- TaSi2 (P6222), beryllium at an interstitial site: optB86b-vdW on r²SCAN geometries (remark: not checked against measurements) solution energy (against bulk Be) 1.69 eV
- MgSiO3 with an amorphous structure, one He atom, guest in the most stable position of one cell, its centre 2.76 Å from the nearest atom of the empty glass, nearest guest–host pair He–O at 2.77 Å: r²SCAN+rVV10 (remark: not checked against measurements; a learned potential made the glass) solution energy (from the free gas, negative if bound) -0.03 eV, zero-point correction to the solution energy 0.02 eV
- MoP (P-6m2), calcium on the molybdenum site: r2SCAN (remark: not checked against measurements) solution energy (against bulk Ca and bulk Mo) 1.53 eV
- Re (P63/mmc), one nitrogen atom captured by a single vacancy, nitrogen uptake from gaseous N2 at a site bordered by 5 Re, counting the cost of creating the vacancy: PBEsol on rescaled r²SCAN geometries (remark: not checked against measurements) solution energy (without zero-point energy) 2.45 eV, solution energy (with zero-point energy from r2SCAN) 2.49 eV